Crystal  Symmetry  System  Functional  Remark  Defect formation energy [eV]
Sc4Al3N7  No. 8  neutral N vacancy (site 5 of 7), 42-atom host supercell, chemical potentials taken from the elemental phases  LDA  doubtful: it includes the strain energy of another functional's geometry  4.33
CuNi3Sn2Sb  No. 8  neutral Cu vacancy, 35-atom host supercell, chemical potentials taken from the elemental phases  PBEsol  -  0.62
Hg2Zn3Te5  No. 8  neutral Te self-interstitial, 30-atom host supercell, chemical potentials taken from the elemental phases  LDA  doubtful: it includes the strain energy of another functional's geometry  1.53
Ta3WSe8  -  neutral Ta vacancy (site 1 of 3) in a sheet, 36-atom cell, from the pure elements  MS-PBEl  doubtful: it includes the strain energy of another functional's geometry  4.91